orthorhombic InTi2 [Cmcm, #63] by r2SCAN → E_form -0.21 eV/atom
tetragonal Ni2Ag7 [I4/mmm, #139], relaxed from I4/mmm by r2SCAN → volume 15.7 Å^3/atom
trigonal ordered Al0.5Ga0.5N [P3m1, #156] by AM05 → E_form -1.07 eV/atom
rhombohedral TiMnCl6 [R-3, #148] by MS2 → total magnetic moment per atom 0.62 μB/atom
ScZn3AlO6 [R3m] by rVV10 → harmonic average of the effective mass of holes over crystal directions 1.069 m_0
monoclinic Bi5Ga [C2/c, #15], external pressure of 6 GPa by rev-vdW-DF2 → volume 27.4 Å^3/atom
C2H6N4Se2 [P21/c], +1% biaxial strain in the (001) plane by r2SCAN+D3(BJ) → CBM effective mass 3.18 m_0
hexagonal SnZr2 [P63/mmc, #194], at the lattice parameters of Ti2Sn by HSE06 → calculated band gap Eg 0.00 eV
rhombohedral RhLiSe2 [R-3m, #166] by HSE06 → calculated direct band gap 1.884 eV
Ti2TaC [P63/mmc], at 20 GPa by PET-MAD-S 1.6 (machine-learned potential) → volume 12.9 Å^3/atom
trigonal Zn5Hg3S6Te2 [P3m1, #156], [0001] axis strained by +1%, remaining dimensions unchanged by Stillinger-Weber (force field) → strain-induced change in total energy 0.876 meV per atom, uniaxial stress (tension positive) 1.159 GPa
trigonal Pt2Co3 [P-3m1, #164], +1.5% (0001) biaxial strain by PBEsol (remark: doubtful) → total magnetic moment per atom 1.10 μB/atom